First-principles data

Q: What does HSE06-D3(BJ) on r²SCAN+rVV10 geometries give for an antiparallel bilayer of boron phosphide on MoS2 in AbA Cb stacking (sites lettered from the bottom, anions in capitals, strained to a common lattice) (remark: not checked against measurements; sensitive to the layer spacing, which this method didn't relax)?
A: The energy relative to AbA Ba stacking is -36.00 meV per unit cell.